First-principles data

PET-OMAD-S (machine-learned potential) predicts that trigonal HgZn2S3 (space group P3m1, No. 156) has a cell volume per atom of 21.1 Å³/atom.
PBEsol gives trigonal ScGaN2 (space group P3m1, No. 156) (-1.5% equibiaxial strain in (0001)) a cell volume per atom of 12.6 Å³/atom.
MS2 gives cubic Cs2AgBiBr6 (space group Fm-3m, No. 225) (at 3 GPa) a cell volume per atom of 33.0 Å³/atom.
PBEsol predicts that CrB-type YSi (space group Cmcm, No. 63) has a cell volume per atom of 21.1 Å³/atom.